Calculated properties

Compound	Symmetry	Functional	Result
C14H10Cl2N2O	P-1, #2	r²SCAN+rVV10 shifted to the HSE06 gap	refractive index at 589 nm for light polarized at 21° to a 1.76; refractive index (589 nm, 21° from c) 1.83; principal refractive index at 589 nm (32° from b) 1.91
KVPS5	C2/m, #12	r²SCAN+rVV10 shifted to the HSE06 gap	refractive index at 589 nm for light polarized at 36° to a 2.44; refractive index (589 nm, 45° from c) 2.54; RI at 589 nm (along b) 2.63
PbMnCl4	I4_1/amd, #141	r²SCAN+U+rVV10 shifted to the HSE06 gap	ordinary-ray index of refraction at a wavelength of 589 nm 1.93; n (E ∥ c, λ = 589 nm) 1.94
K2CeYO4	P2/m	r²SCAN+U shifted to the HSE06 gap	index of refraction at 589 nm for light polarized perpendicular to the ab-plane 1.80; n (E ∥ a, λ = 589 nm) 1.88; RI at 589 nm (along b) 1.88
Ag3TaBr2Cl6	C2/m, #12	r²SCAN+rVV10 shifted to the HSE06 gap	n (E ∥ c, λ = 589 nm) 2.30; RI at 589 nm (along b) 2.60; index of refraction for 589 nm light polarized perpendicular to the bc-plane 2.92
C12H14Cl4N2Pt	P-1, #2	r²SCAN+rVV10 shifted to the HSE06 gap	principal refractive index at 589 nm (43° from b) 1.64; refractive index (589 nm, 46° from c) 1.98; refractive index at 589 nm for light polarized at 38° to a 2.01
RbNaCeF6	P-31c	r²SCAN shifted to the HSE06 gap	ordinary-ray index of refraction at a wavelength of 589 nm 1.44; n (E ∥ c, λ = 589 nm) 1.42
Mg2SnCl6	P-31m, #162	r²SCAN+rVV10 shifted to the HSE06 gap	ordinary-ray index of refraction at a wavelength of 589 nm 1.96; n (E ∥ c, λ = 589 nm) 1.97
InCr(BF4)F2	P1	r²SCAN+U shifted to the HSE06 gap	principal refractive index at 589 nm (40° from b) 1.53; refractive index at 589 nm for light polarized at 41° to a 1.57; refractive index (589 nm, 34° from c) 1.67
CdAlBO4	I-4	r²SCAN shifted to the HSE06 gap	ordinary-ray index of refraction at a wavelength of 589 nm 1.73; n (E ∥ c, λ = 589 nm) 1.72
Fr2BaAm2O7	I4/mmm, #139	r²SCAN shifted to the HSE06 gap	ordinary-ray index of refraction at a wavelength of 589 nm 2.23; n (E ∥ c, λ = 589 nm) 2.28
YAlCO	R-3m	r²SCAN shifted to the HSE06 gap	ordinary-ray index of refraction at a wavelength of 589 nm 3.33; n (E ∥ c, λ = 589 nm) 2.88